First-principles data

Within LDA (VWN), CdPb4Se5 (cadmium lead selenide) (I4/mmm) (ε_biax = +2% in the (110) plane) is found to have a calculated direct band gap of 0.629 eV.
Within HSE06, SrMg3PbN4 (strontium magnesium lead nitride) (Cm) (+3% strain along [001], no Poisson relaxation) is found to have a calculated direct band gap of 1.248 eV.
SnGe4SiN8 (Pm) (under +1.8% shear between [100] and [010]) was studied in PBEsol, where its calculated direct band gap equals 1.898 eV.
Within HSE06, TlCuSnTe3 (thallium copper tin telluride) (P21/m) (remark: doubtful) is found to have a calculated direct band gap of 0.547 eV.
Within HSE06, zinc-blende BeS (F-43m) (+2% biaxial strain in the (001) plane, other dimensions held) is found to have a calculated direct band gap of 6.662 eV, a hole effective mass (harmonic mean over directions) of 0.487 m_e, a strain energy of 7.815 meV atom⁻¹ and a mean in-plane normal stress in the tension-positive convention of 4.293 GPa.
C16H8N2 (P-1) (at 2 GPa) was studied in r2SCANh, where its calculated direct band gap equals 2.018 eV.
Within HSE06, YInOSe2 (P4/nmm) is found to have a calculated direct band gap of 1.649 eV.
LaYSn2Sb2O12 (P31m) (+2.25% biaxial strain in the (0001) plane, other dimensions held) was studied in r2SCAN0, where its calculated direct band gap equals 4.422 eV.